With DFT (r2SCAN), we obtain for neutral Al_P (site 1 of 3) in Al2As5Ga6P3 (Pm) (periodic cell with 32 atoms) an average outward displacement of the defect's nearest neighbors of 0.109 angstrom and a maximum host-atom displacement Δr_max of 0.120 angstrom.

With DFT (r2SCAN), we obtain for Cd3CsLiO4 (Cm) a unit-cell parameter a of 12.16 angstrom, a lattice parameter b of 3.786 angstrom and a c of 8.547 angstrom.